DFT results

Calculations on Sn₃Se₄Te₂ (No. 187) with rSCAN (remark: doubtful: it includes the strain energy of another functional's geometry) yield a ΔE_f of -0.09 eV atom⁻¹.

Calculations on MoCr₄Al (No. 216) with r2SCAN meta-GGA yield a ΔE_f of 0.12 eV atom⁻¹.

Calculations on Sc₄CSb₂ (No. 139) with OFR2 yield a ΔE_f of -0.96 eV atom⁻¹.

Calculations on Hf6PdSn (P3) with HSE06 hybrid DFT yield a ΔE_f of -0.27 eV atom⁻¹.

With r²SCAN+D3(BJ), we obtain for C₁₃H₆F₄O₄Te (No. 19) a ΔE_f of -0.47 eV atom⁻¹.

With SOGGA, we obtain for Hf2MoSi2 (C2/m) (remark: doubtful: it includes the strain energy of another functional's geometry) a ΔE_f of -0.75 eV atom⁻¹.

Calculations on Pd₅Cu₃ (No. 123) with DFT (PBEsol) yield a ΔE_f of -0.08 eV atom⁻¹.

With MACE-MPA-0+D3(BJ) (machine-learned potential), we obtain for Ba₂Ca₂Hg₂AsPBi₂ (No. 8) a ΔE_f of -0.81 eV atom⁻¹.